Computed values

r2SCAN meta-GGA gives Cr2Si2Tm [I4/mmm, No. 139] (remark: metallic, and in good metals electrons carry most of the heat) a Pugh ratio (K/G) of 1.51, a vl of 5.45 km s⁻¹, a transverse acoustic velocity of 3.23 km s⁻¹, an average sound velocity of 3.58 km s⁻¹, a characteristic Debye temperature Θ of 419 K and a κ_min of 1.0 W m⁻¹ K⁻¹.
r2SCAN meta-GGA gives Na2O7S2 [P-1, No. 2] a rate of change of the band gap with pressure of 99.2 meV/GPa, a theoretical bandgap volume deformation potential αV of -3.09 eV, a theoretical V(∂Eg^dir/∂V) of -3.59 eV and a bulk modulus of 31.1 GPa.
r2SCAN meta-GGA gives Mn2P12W [C2/c, No. 15] a mean Bader charge on tungsten atoms of 1.09 e, a mean Bader charge on manganese atoms of 0.53 e and a mean Bader charge on phosphorus atoms of -0.18 e.
r2SCAN meta-GGA predicts that YNi2Ga3 [Cmcm] has an unscreened Drude plasma energy of 3.82 eV, a lowest unscreened intraband plasma energy over electric-field directions of 3.25 eV, a lowest plasmon energy of 14.73 eV, an αs (opaque sample) of 45 %, a visible light transmission (VLT) through a 10 nm film of 28 % and a hyperbolic window width of 0.00 eV.
r2SCAN meta-GGA gives Ag3Ga5 [Imm2, No. 44] an interband ε2 at 0.5 eV of 199, an interband ε2 at 0.75 eV of 107, an interband ε2 at 1 eV of 60, an interband ε2 at 1.25 eV of 43, an interband ε2 at 1.5 eV of 35 and an interband ε2 at 2 eV of 21.
r²SCAN+rVV10 predicts that InLaSb2 [P4/mmm, No. 123] has a mean Bader charge on lanthanum atoms of 1.44 e, a mean Bader charge on indium atoms of 0.06 e and a mean Bader charge on antimony atoms of -0.75 e.
r²SCAN shifted to the HSE06 gap gives NbO12P3Zr [R3c, No. 161] an optical absorption edge at 1 μm⁻¹ (direct transitions only) of 4.69 eV, a theoretical energy difference ΔE (absorption onset minus band gap) of 0.04 eV, an optical absorption edge at 10 μm⁻¹ (direct transitions only) of 4.96 eV, an α at 589 nm (direct transitions only) of 0.00 per μm and a limiting efficiency of a 0.5-micrometre-thick solar cell based on the direct absorption spectrum of 0.0 %.
r2SCAN meta-GGA predicts that C3Hf2Nb2 [C2/m, No. 12] has an interband ε2 at 0.5 eV of 31, an interband ε2 at 0.75 eV of 32, an interband ε2 at 1 eV of 25, an interband ε2 at 1.25 eV of 23, an interband ε2 at 1.5 eV of 22 and an interband ε2 at 2 eV of 16.